Simulation summary

HCOOH* dissociation to HCOO* and H* on Ir(111) with 1.9 preadsorbed methylcyclopentadienyl groups per nm², in-plane cell area 1.61 nm² / rev-vdW-DF2 / transition-state O–H bond length for the bond being broken: 1.33 Å / TS imaginary mode frequency with a frozen slab (absolute value): 688 1/cm / total net Bader charge of the adsorbed species in the TS geometry: -0.27 e / ZPE correction to E_a,fwd: -0.15 eV
H2O* + O* → 2 OH* over the (211) face of Rh at an initial O coverage of 7.5 nm⁻², in-plane cell area 1.07 nm² / rev-vdW-DF2 (remark: the layer rearranges into a higher form than its reference, and a lower one may exist) / transition-state O–H bond length for the bond being broken: 1.30 Å / forming H-O bond distance at the TS: 1.15 Å / TS imaginary mode frequency with a frozen slab (absolute value): 590 1/cm / total net Bader charge of the adsorbed species in the TS geometry: -0.75 e / ZPE correction to E_a,fwd: -0.10 eV